CaGeTe2 (space group R-3m) by r2SCAN meta-GGA -> orientationally averaged effective hole mass (harmonic average) 0.627 m_0
TaTiVSi6 (space group Fmm2) by vdW-DF -> E_form -0.16 eV/atom
ordered Ti2.5Hf0.5Sb (space group P-4m2) by GGA-PBEsol -> compression modulus 127 GPa
CsPdBr3 (space group C2/m), +4.5% biaxial strain in the (100) plane, other dimensions held by r2SCAN meta-GGA -> E_strained − E_unstrained 8.178 meV per atom, average in-plane stress (tensile positive) 0.665 GPa
SrAg2InGe (space group Imm2) by optB88-vdW (remark: doubtful: it includes the strain energy of another functional's geometry) -> E_form -0.30 eV/atom
SiGeN2O (space group P1), (001) biaxial strain, ε = +1.5% by HSE06 hybrid DFT -> d_max from Si to its first coordination shell 1.750 Å, (001) out-of-plane strain -0.667 %
HfAlC2 (space group P4/mmm), -1.2% uniaxial strain along [001] by GGA-PBEsol -> lowest zone-center optical phonon frequency (negative if imaginary) 174.5 cm^-1
Sc2S (space group P4/nmm), (100) biaxial strain, ε = -0.75% by HSE06 hybrid DFT -> theoretical band gap E_g 0.00 eV